DFT results

PBE run on TiMoSe2O2 [P-6m2] finished: density of states within about 0.2 eV of the Fermi level = 0.614 states/eV per atom
rev-vdW-DF2 run on cobalt diiodide (CoI₂) [P-3m1], P = 0.5 GPa finished: magnetic moment = 0.33 μB per atom
MACE-MPA-0 (machine-learned potential) run on SmNiFeIn2 [I-4m2] (remark: doubtful: it relaxed to a cell whose proportions differ from the given one's by over 8%) finished: volume = 20.9 Å³ per atom
PBE run on NiCoFe [Imm2], biaxially strained by +3% in the (001) plane finished: density of states within about 0.2 eV of the Fermi level = 1.234 states/eV per atom, mean Fermi velocity = 2.358 10⁵ m/s, spin polarisation near the Fermi level = -74.37 %, largest spin moment on one atom = 2.658 μB, energy relative to the unstrained cell = 21.48 meV/atom, mean in-plane stress, positive in tension = 9.946 GPa
HSE06@PBE run on ZrHfSr₂O₆ [P4/mmm] finished: calculated smallest direct gap = 5.662 eV
PET-MAD-S 1.6+D3(BJ) (machine-learned potential) run on Cd3S2Se [R3] finished: formation energy = -0.82 eV per atom
PBE run on SnSiO4 [C2221], +0.8% uniaxial strain along [100] finished: lattice constant a = 7.493 Å, lattice constant b = 7.424 Å, lattice constant c = 7.561 Å, density = 3.329 g/cm³, mean distance to the nearest neighbour = 1.693 Å, shortest distance from Si to its first shell of neighbours = 1.640 Å
LDA run on FeCo2Ni [P4/mmm], +2% uniaxial strain along [100] finished: spin polarisation near the Fermi level = -29.02 %, largest spin moment on one atom = 2.392 μB, energy relative to the unstrained cell = 2.128 meV/atom, uniaxial stress, positive in tension = 3.529 GPa
r2SCAN+D3(BJ) run on HgCdBr₄ [P-4m2] finished: calculated smallest direct gap = 2.160 eV
PBE run on AlInSb₂ [R3m], P = 2 GPa finished: lowest optical phonon at the zone centre (negative if imaginary) = 36.31 cm⁻¹
PBEsol run on Al₃YLa₂O₉ [P4/mmm], biaxially strained by +0.75% in the (001) plane (remark: doubtful) finished: hole mass (harmonic mean over directions) = 0.905 m_e
LDA run on NbMo₂TiS₈ [P3m1], biaxially strained by +1% in the (0001) plane finished: density of states within about 0.4 eV of the Fermi level = 0.329 states/eV per atom
r2SCAN+D3(BJ)-ATM run on rock-salt NaBr [Fm-3m] finished: mean electronic relative permittivity = 2.749, long-wavelength refractive index (mean over directions) = 1.658, birefringence (extraordinary less ordinary index) = 0.000; vs experiment: electronic permittivity 2.6 (table mostly at 300 K), refractive index 1.641 (NaCl type, at 589 nm, 291 K)
PBEsol run on Cu₃Ti₄YO₁₂ [Im-3], +0.8% uniaxial deformation along [111] finished: calculated band gap = 0.00 eV
LDA run on ZrMoSeSTe2 [P3m1] finished: density of states within about 0.2 eV of the Fermi level = 0.528 states/eV per atom
r2SCAN run on InGaSeTe [Ima2], -1.2% biaxial strain in the (001) plane finished: lattice constant a = 6.862 Å, lattice constant b = 7.896 Å, lattice constant c = 8.516 Å, density = 5.630 g/cm³, mean distance to the nearest neighbour = 2.814 Å, shortest distance from Te to its first shell of neighbours = 2.826 Å